Simulation summary

| crystal | symmetry | case | theory | remark | result |
|---|---|---|---|---|---|
| Re at the Σ13 (510)[001] symmetric tilt grain boundary in bcc Mo | - | area per solute atom of 0.76 nm² | RPBE | the same calculation in r2SCAN missed its lab check | segregation energy from a substitutional site in bulk Mo (negative if bound) (most stable site) -0.27 eV |
| Al(CH3)3* → Al(CH3)2* + CH3* on Al-terminated Al3Ti(110) | - | - | rev-vdW-DF2 | this method missed its lab check; no saddle, as the path falls straight to the products; further bonds break past the saddle; the top lies below the separated reactants or products | energy of the proposed path's top above the adsorbed reactant -0.04 eV; energy of the proposed path's top relative to the gas-phase reactant -0.98 eV |
| rhombohedral indium gallium zinc oxide (ZnInGaO4) | R3m, No. 160 | gold substitutional on indium, ordered cell, defect charge +2, defect density 1e20 cm⁻³, scattering by free carriers not included | PBEsol (partly with r2SCAN force constants) + T-matrix and Boltzmann transport | the same calculation in r2SCAN missed its lab check on dopants that give free carriers; the defect's scattering is probably a little low; the change in the bonds probably reaches beyond the atoms calculated; the real, disordered material conducts heat much less well | mean phonon-defect scattering rate (0.5 THz) 0.037 ns⁻¹; mean phonon-defect scattering rate (1 THz) 0.52 ns⁻¹; mean phonon-defect scattering rate (1.5 THz) 2.8 ns⁻¹; mean phonon-defect scattering rate (2 THz) 16 ns⁻¹; mean phonon-defect scattering rate (3 THz) 46 ns⁻¹; mean phonon-defect scattering rate (4 THz) 79 ns⁻¹ |
| bare (100)-oriented silicon surface with asymmetric dimers in a primitive (2×2) pattern | - | S atom (in OS; bonded to O, and to Si of the surface) of reacted SOCl2 (split into OS (on Si) and 2 × Cl (on Si)), areal coverage of 0.85 per square nanometer | PBEsol ΔSCF on r2SCAN+rVV10 geometries | its lab check passed, but had no case like this; other products may be lower; less sure, as electrons probably drifted into a level that the hole pulls down | core-level S 2p3/2 binding energy (from the vacuum level of the adsorbate-free surface, calibrated to one measured line) 167.67 eV |
| Cl substituting for Co at the coincidence interface of Si-terminated CoSi2(111) with Ti(0001) | - | one solute per 0.86 nm² of interface, lattice-matched at 7:12 surface cells with a 10.9° twist, mismatch strain of -2.2% and -2.2% taken up by Ti | PBEsol | the same calculation in r2SCAN missed its lab check; an idealized interface, with no sites tried inside the Ti; the partner has distorted; the fracture surfaces are metastable; a lower, rearranged form isn't counted; the interface was relaxed in a higher electronic state; the conductor would break within itself first | Rice-Wang change in the work of separation per solute atom (negative if embrittling) (solute on the Ti fracture surface) -4.40 eV |
| gas-phase reaction Hf(NEtMe)4 + H2S → Hf(NEtMe)3(SH) + HNEtMe | - | - | PBE0-D3(BJ) | - | magnitude of the transition state's imaginary frequency 347 cm-1; S-H distance in the transition state (breaking bond) 1.488 Å; Hf-N distance in the transition state (breaking bond) 2.131 Å; N-H distance in the transition state (forming bond) 1.570 Å; Hf-S distance in the transition state (forming bond) 3.124 Å |
| orthorhombic nickel monosilicide (NiSi) | Pnma, No. 62 | Cu in solid solution, rich limits from the elemental reference phases or the onset of spontaneous vacancy formation, neglecting secondary compound phases | RPBE on r2SCAN geometries | not checked against measurements | equilibrium activation energy of diffusion as an interstitial, from its most stable site (Ni-rich) 3.04 eV; equilibrium activation energy of diffusion as an interstitial, from its most stable site (Si-rich) 2.66 eV |
| gaseous Si(NHtBu)⁻ | - | triplet, anion of: (tert-butylamido)silicon | ωB97X-D3(BJ) | a ground state's spin is unsure; the ion is at best metastable | Si-N distance 1.826 Å |
| pristine Ru(0001) | - | F atom (bonded to C; one of 3 alike) of intact adsorbed CF3, areal coverage of 0.99 per square nanometer | r2SCAN ΔSCF on r2SCAN+rVV10 geometries | its lab check passed, but had no case like this | core-level F 1s binding energy (from the Fermi level, calibrated to one measured line) 685.86 eV |
| an interstitial O2 molecule in amorphous In-Ga-Zn oxide (In:Ga:Zn = 1:1:2) | - | at a site beside a void where it rests at charge 0 as a triplet O2 molecule, with O bonded to no metal, and O bonded to no metal, Fermi level at the conduction band minimum, against O2 gas | HISS | a learned potential made the glass; not checked against measurements, and a related check on crystals missed; without dispersion; one site in one model | formation energy (charge 0) 0.37 eV; formation energy (charge -1) -0.33 eV; formation energy (charge -2) -1.16 eV |
| the La adatom on Si-terminated ThSi2-type LaSi2(101) | - | ideal cut | r2SCAN | not checked against measurements; its lowest form is Si vacancy plus Si adatom plus La adatom; a lower path may exist; a lower form of the defect may exist; another, rearranged cut of this plane is lower; this ideal face wouldn't be stable in equilibrium | Vineyard attempt frequency (along [010]) 15 THz; magnitude of the saddle's imaginary frequency (along [010]) 1.5 THz |
| clean (0001) facet of α-phase Al2O3 | - | ordered monolayer of the thiol C6HF5S (R-SH → RS* + H*, R = pentafluorophenyl, H* on a surface anion) | optB88-vdW on rev-vdW-DF2 geometries | not checked against measurements; a small difference, which magnifies errors | reaction energy per added molecule (on going from 2.56 to 3.41 per nm², negative if favourable) -1.7 eV |
| siloxane-bridged α-quartz SiO2(0001) with 1.4 HF/nm² adsorbed on the bare surface | - | surface unit cell of 1.44 nm² | r2SCAN+rVV10 | a rebuilt layer, which a real surface needn't reach | mean Bader charge (added H bonded to 1 O) 0.64 e; mean H-O bond length (added H bonded to 1 O) 0.972 Å |
| gas-phase dissociative ionization e⁻ + WF5(OtBu) → WF5 + OtBu⁺ (rearranged) + 2 e⁻ | - | - | r2SCAN-D4//ωB97X-D3(BJ) | not checked against measurements | thermochemical threshold energy at 0 K 10.22 eV |
| an O vacancy with added 2 H near the interface of amorphous HfO2 on amorphous In3GaZn2O8 | - | 0.0 Å into the amorphous HfO2 from interface 2 | HISS | one site in one model; includes a wider rearrangement of the stack; a lower structure may be missing; the passivant doesn't stay bonded at the defect; a nearby site is lower; a lower state of another sort isn't counted; not checked against measurements | passivation reaction energy (negative if exothermic) exchanging atoms with H2 molecules (Fermi level at mid-gap of amorphous In3GaZn2O8) -3.16 eV |
| B-tantalum pentoxide | - | sodium substitutional on tantalum | r2SCAN | a lower state may be missing; the spin is unsure | unpaired electrons (charge +3) 1 |